At the LAK ΔSCF on r2SCAN geometries level, an In atom (with a share of the trapped electrons; neighbours O at 2.18, 2.21, 2.24 and 2.31 Å; nearest metal In at 2.81 Å; 2.14 Å from the defect) at an O vacancy holding one H (charge -1; as H on metal; the missing O was bonded to 3 In and 1 Zn; nearest metals In at 1.9 Å, In at 2.1 Å, In at 2.6 Å, Zn at 2.7 Å and In at 2.9 Å) in amorphous In-Zn oxide (In:Zn = 2:1) (remark: not checked against measurements; a learned potential made the glass; it may ionize in a larger cell; metals trap two of the electrons, and in HSE06 such forms are almost never as stable as charge +1; without the cell's charged background, about 0.2 eV higher per unit of positive charge) shows a ΔEB(In 3d) with respect to the pristine-film In average of -0.26 eV. According to r2SCAN ΔSCF, an In atom (with a share of the trapped electrons; neighbours O at 2.05, 2.20, 2.39 and 2.41 Å; nearest metal In at 2.88 Å; 1.31 Å from the defect) at an O vacancy (charge 0; the missing O was bonded to 2 In and 2 Zn; nearest metals In at 1.3 Å, Zn at 2.1 Å, In at 2.4 Å, Zn at 3.1 Å and Zn at 3.1 Å) in a-In–Ga–Zn–O with cation ratio In:Ga:Zn = 2:1:3 (remark: not checked against measurements; a learned potential made the glass) has a ΔEB(In 3d) with respect to the pristine-film In average of -0.29 eV. According to r2SCAN ΔSCF, the nearest metal to an H on metal at interstitial H (charge -1) in a-InZnO (In:Zn = 1:1) (remark: not checked against measurements; a learned potential made the glass; without the cell's charged background, about 0.2 eV higher per unit of positive charge; some sites aren't minima in HSE06; some sites include a lasting rearrangement of the glass; most sites probably have a lower form) has a mean shift in In 3d core-electron binding energy (ΔCEBE) across 11 sites where the atom is indium, measured from that element's average in the defect-free film of -0.14 eV, a lowest In 3d binding energy shift among 11 In sites with respect to the In average in the defect-free film of -0.43 eV, a maximum ΔEB(In 3d) over 11 In-occupied sites, referenced to the mean for In in the defect-free film of 0.41 eV, a chemical shift of the In 3d binding energy with respect to its average in the defect-free film, averaged over the 5 In atoms bound to 4 O and 1 H of -0.16 eV and a chemical shift of the In 3d binding energy with respect to its average in the defect-free film, averaged over the 5 In atoms bound to 5 O and 1 H of -0.23 eV. At the LAK ΔSCF on r2SCAN geometries level, an In atom (with a share of the trapped electrons; neighbours O at 2.27, 2.31 and 2.37 Å; nearest metal Zn at 3.00 Å; 2.82 Å from the defect) at interstitial H (charge -1; as a hydroxyl; nearest metals Ga at 2.3 Å, Zn at 2.4 Å, Zn at 2.5 Å, Zn at 2.6 Å and In at 2.6 Å) in amorphous InGaZnO4 (cooled at 3 K/ps) (remark: not checked against measurements; a learned potential made the glass; it may ionize in a larger cell; metals trap two of the electrons, and in HSE06 such forms are almost never as stable as charge +1; without the cell's charged background, about 0.2 eV higher per unit of positive charge) shows a ΔEB(In 3d) with respect to the pristine-film In average of -0.78 eV. According to r2SCAN ΔSCF, an In atom (with a share of the trapped electrons; neighbours O at 2.05, 2.13 and 2.23 Å; nearest metal Zn at 2.63 Å; 3.57 Å from the defect) at interstitial H (charge -1; as a hydroxyl; nearest metals Zn at 2.5 Å, In at 2.8 Å, Zn at 2.9 Å, Zn at 3.1 Å and In at 3.1 Å) in a-InZnO (In:Zn = 1:2) (remark: not checked against measurements; a learned potential made the glass; it may ionize in a larger cell; metals trap two of the electrons, and in HSE06 such forms are almost never as stable as charge +1; without the cell's charged background, about 0.2 eV higher per unit of positive charge) has a ΔEB(In 3d) with respect to the pristine-film In average of -0.62 eV. According to r2SCAN ΔSCF, a random atom in a-In–Ga–Zn–O with cation ratio In:Ga:Zn = 1:3:6 (pristine structure) (remark: not checked against measurements; a learned potential made the glass) has an average In 3d binding energy shift of 16 sites with respect to the In average in the defect-free film of 0.09 eV, an In 3d core-level binding energy shift relative to the In average in the defect-free film (minimum over 16 sites) of -0.29 eV, a highest of 16 site-resolved indium 3d binding-energy shifts, with the indium mean in the defect-free film taken as zero of 0.42 eV, an In 3d binding energy shift scatter (1σ, 16 sites) of 0.24 eV, a ΔEB(In 3d) relative to the In average in the defect-free film (mean of the 8 sites coordinated to 5 O) of 0.07 eV and a ΔEB(In 3d) relative to the In average in the defect-free film (mean of the 7 sites coordinated to 6 O) of 0.08 eV. According to r2SCAN ΔSCF, an In atom (with a share of the trapped electrons; neighbours O at 2.17, 2.20 and 2.42 Å; nearest metal Ga at 3.08 Å; 2.93 Å from the defect) at interstitial H (charge -1; as a hydroxyl; nearest metals In at 2.6 Å, In at 2.6 Å, Zn at 2.8 Å, In at 2.9 Å and Zn at 3.1 Å) in a-In–Ga–Zn–O with cation ratio In:Ga:Zn = 2:1:2 (remark: not checked against measurements; a learned potential made the glass; it may ionize in a larger cell; metals trap two of the electrons, and in HSE06 such forms are almost never as stable as charge +1; without the cell's charged background, about 0.2 eV higher per unit of positive charge) has a ΔEB(In 3d) with respect to the pristine-film In average of -0.69 eV. At the r2SCAN ΔSCF on HSE06 geometries level, an In atom (bonded to 6 O at 2.12 to 2.47 Å; bonded to the added O; 0.5 Å into the amorphous InGaZn4O7 from the interface) at interstitial O (charge -2; 0.3 Å into the amorphous Al2O3 from the interface) in a stack of a-Al2O3 on a-InGaZn4O7 (remark: atoms' shifts narrowly missed their lab check; one small model of the interface; includes a wider rearrangement of the stack; atoms move off their sites) shows a ΔEB(In 3d) relative to the same atom in the defect-free system of -0.27 eV.